Crystal & Space group & Functional & Remark & Alloy formation energy referenced to the Im-3m phases of tungsten and indium [meV/atom] \\
\hline
InW3 & Fm-3m & PET-MAD-S 1.6 (machine-learned potential) & doubtful: the cell and its end members may not have kept one structure & 588.8 \\